crystal & symmetry & case & theory & remark & substitutional energy [eV] \\
\hline
Ca5Ge3 & I4/mcm & Pb substituting for Ge (8-fold site), 1 in 12 & AM05 & doubtful: it includes the strain energy of another functional's geometry & -0.05 \\
β-yttrium disilicate & - & lead-on-silicon substitution, 1 in 6 & r2SCAN meta-GGA & - & 8.15 \\
cubic Al1 Pd1 & P2_13 & cobalt-on-aluminum substitution, 1 in 16 & DFT (PBEsol) & - & 2.59 \\
cubic Sn1 Ti3 & Pm-3m & zinc-on-tin substitution, 1 in 8 & r2SCAN meta-GGA & - & 0.81 \\
tetragonal Cu1 Ge1 Zr1 & I4/mmm & silicon-on-germanium substitution, 1 in 10 & r2SCAN+SOC & doubtful: it includes the strain energy of another functional's geometry & -0.17 \\
Ca3Au8Si3 & P-1 & Pd substituting for Au (site 4 of 4), 1 in 16 & SevenNet-l3i5 (machine-learned potential) & - & -0.62 \\
Mg3CrPt12 & P4/mmm & Pd substituting for Pt (site 3 of 5), 1 in 24 & MACE-MPA-0 (machine-learned potential) & - & 0.10 \\
orthorhombic As1 Cu3 S4 & Pmn2_1 & phosphorus-on-sulfur substitution (site 2 of 3), 1 in 16 & DFT (PBEsol) & - & 0.79 \\
orthorhombic C2 Hg1 I1 K1 N2 & Cmcm & gallium-on-mercury substitution, 1 in 6 & DFT-LDA & doubtful: it includes the strain energy of another functional's geometry & 0.38 \\
IrRh2Co4 & C2/m & Pd substituting for Rh, 1 in 10 & DFT (PBEsol) & - & 0.19 \\
Hf4TiS10 & P-3m1 & Sb substituting for Ti, 1 in 4 & vdW-DF2 & doubtful: it includes the strain energy of another functional's geometry & 4.23 \\
hexagonal Ba2 Cu1 Pt1 Sb2 & P-6m2 & germanium-on-antimony substitution (next to 3 Pt), 1 in 8 & MS-PBEl & doubtful: it includes the strain energy of another functional's geometry & 0.68 \\
CaPd6Bi & P4/mmm & Sr substituting for Ca, 1 in 4 & PET-OMAD-S (machine-learned potential) & - & 0.65 \\
trigonal Ca1 O8 S2 Sr1 & P-3m1 & nitrogen-on-oxygen substitution (1-fold site), 1 in 24 & r2SCAN+D3(BJ)-ATM & - & 5.41 \\
A15 Nb3Sn & Pm-3n & Au substituting for Sn, 1 in 8 & optB88-vdW & doubtful: it includes the strain energy of another functional's geometry & -0.10 \\
InAlP2 & I-42d & Zn substituting for In, 1 in 8 & HSE06 hybrid DFT & doubtful: it includes the strain energy of another functional's geometry & 1.30 \\
Sc2Rh5CuB2 & P4/mbm & C substituting for B, 1 in 8 & PET-OMat-S (machine-learned potential) & - & 1.74 \\
triclinic Hg3 Te7 Zn4 & P1 & aluminum-on-mercury substitution (site 1 of 3), 1 in 6 & SevenNet-0 (machine-learned potential) & - & -0.71 \\
gray arsenic & - & tin at a substitutional site, 1 in 54 & PET-OMAD-S+D3(BJ) (machine-learned potential) & doubtful: it relaxed to a cell whose proportions differ from the given one's by over 8% & -0.07 \\
cubic Ir2 Yb1 & Fd-3m & lutetium-on-ytterbium substitution, 1 in 8 & r2SCAN+rVV10 & doubtful: it includes the strain energy of another functional's geometry & -0.60 \\
monoclinic Pb4 S3 Se2 Sn1 & Cm & phosphorus-on-selenium substitution (next to 6 Pb), 1 in 6 & PET-MAD-S 1.6 (machine-learned potential) & - & 1.40 \\
Ti2WNi & Fm-3m & Zr substituting for Ti, 1 in 16 & PET-MAD-S 1.6 (machine-learned potential) & - & 0.51 \\
cubic Co4N (tetracobalt nitride) & Pm-3m & carbon-on-nitrogen substitution, 1 in 8 & DFT (PBEsol) & - & 0.84 \\
Mg6YAg4 & P-6m2 & Ca substituting for Mg (4-fold site), 1 in 18 & DFT-LDA & doubtful: it includes the strain energy of another functional's geometry & 0.20 \\